Computed values

When the (11-20) surface of ordered Hf1.5Zr0.5NbAl (P-6m2) is calculated with r2SCAN (remark: perhaps lowered by a distortion), the specific surface energy is 1.83 J/m². When the (11-20) surface of ordered Ga0.5Al0.5N (P3m1) is calculated with r2SCAN, the specific surface energy is 2.21 J/m².